First-principles data

We ran AM05 on CsRbI2Cl12 in R-3m and found that its elastic constant C33 is 25.26 GPa, its elastic constant C44 is 1.78 GPa, its highest Γ-point phonon frequency of the simulation cell is 277.3 cm^-1, its energy of mixing ΔE_mix (reference states: CsICl6 and RbICl6, both in space group R-3m) is -0.164 meV atom⁻¹, its Voigt-Reuss-Hill Poisson ratio ν_VRH is 0.338 and its isotropic aggregate VP is 1.875 km/s.
When v_Na^{0} in Na3NbSe4 in I-43m (32-atom cell) is calculated with DFT-HSE06 (remark: doubtful: a missing or small moment may come from starting with too little spin, or none), the computed E_LUMO − E_HOMO is 0.000 eV.
When Cd7S6Se in R3m is calculated with DD-RSH-CAM, the computed maximum bandgap in the neighbourhood of the Fermi energy is 1.948 eV and the computed E_LUMO − E_HOMO is 1.948 eV.
When SnGe4Se2Te3 in R3m is calculated with MACE-MPA-0 (machine-learned potential) (remark: doubtful: the cell is unstable against strain in DFT), the elastic constant C11 is 68.10 GPa, the elastic constant C12 is 20.58 GPa, the elastic constant C13 is 16.80 GPa, the elastic constant C33 is 17.84 GPa and the elastic constant C44 is -0.33 GPa.
When the BaCaAg2Zn2(11-20) surface in P-3m1 (4.7 Å film) is calculated with DFT-r2SCAN (remark: doubtful), the DOS within ~0.2 eV of EF is 0.722 states/eV per atom.
We ran TASK on the Hf2NbWC4(0 1 0) surface in C2/m (7.9 Å film) and found that its DOS within ~0.2 eV of EF is 0.316 states/eV per atom.
When v_Mo^{0} (site 2 of 7) in ordered W0.1875Mo0.8125 in Amm2 (32-atom cell, Mo-rich) is calculated with r2SCAN+SOC (remark: doubtful: it includes the strain energy of another functional's geometry), the defect formation energy is 3.2 eV.
We ran HSEsol on a (11-20) film of Ti2GaN (about 9 Å thick (on the ordered crystal's own axes), with Fe for the outermost Ti) and found that its magnetization M is 0.4 Bohr magnetons per atom.
When Cd3HgSe2S2 in Amm2 is calculated with WC, the formation energy from the elements is -0.5 eV per atom.
We ran DFT-HSE06 on v_Pd^{0} (next to 6 Cu and 6 Pd) in Pd5Cu4 in I4/mmm (27-atom cell, Cu-rich) (remark: doubtful: it includes the strain energy of another functional's geometry) and found that its defect formation energy is 0.9 eV.
When Re substituting for V in A15 V3Ge in Pm-3n (1 in 24) is calculated with HISS, the DOS within ~0.4 eV of EF is 0.664 states/eV per atom.
When Ba_In^{0} in BaIn2S2Se2 in Cccm (28-atom cell) is calculated with TASK, the total spin magnetic moment of the cell is 1 μ_B and the maximum local spin moment is 0.168 μ_B.